Computed values

At the PET-OMat-S (machine-learned potential) level, Hg3 S4 Zn1 in Amm2 (pressure: 2 GPa) (remark: without LO-TO splitting) shows a highest optical phonon frequency at Γ of 300 1/cm.
At the MACE-MPA-0 (machine-learned potential) level, Sc2AgGa in Fm-3m (remark: without LO-TO splitting) shows a highest optical phonon frequency at Γ of 189 1/cm.
At the rVV10+SOC level, Hf2VS3Te3 in P3m1 shows a mean density of states in a window of roughly ±0.2 eV centred on EF of 0.479 states/eV per atom, a largest single-site spin moment (m_max) of 1.440 μB and a largest single-atom μ_orb (magnitude) of 0.028 μB.
At the r²SCAN+D3(BJ) level, BiSbTe2Br2 in Pm shows a mean atomic volume of 34.3 Å³/atom.
At the HSE06 level, kesterite-type Cu2ZnGeTe4 shows a computed Eg of 0.70 eV.
According to LDA, Ga1 K1 Si1 in P63/mmc (remark: without LO-TO splitting) has a highest optical phonon frequency at Γ of 392 1/cm.
At the OFR2 level, Ag5 Sn2 in P4/mmm (remark: doubtful: it includes the strain energy of another functional's geometry) shows a heat of formation of 0.08 eV/atom.
According to r2SCAN, Mg2 N4 Si1 Sn1 in I-4 has a bulk modulus K of 158 GPa.
At the GW (G0W0 from r²SCAN) level, Pb5Ge2S5Se2 in R3m shows a computed smallest direct gap of 0.623 eV.
According to PBEsol, N3 Ta2 Ti1 in P-62c has a minimum optical phonon frequency ω_min at the Γ point (imaginary modes negative) of 150.6 1/cm, a 300 K lattice-scattering resistivity in the basal plane of 25.34 μΩ·cm, a phonon-induced electrical resistivity in the c direction at 300 K of 16.56 μΩ·cm, an electron-phonon coupling constant λ of 0.304 and an electron mean free path λ (300 K) of 9.791 nm.
At the HSE06 level, Ca2MgZn3 in R-3m shows a mean atomic volume of 22.5 Å³/atom.
According to PBEsol, Ag1 Cu2 Ta1 in Fm-3m has a heat of formation of 0.19 eV/atom.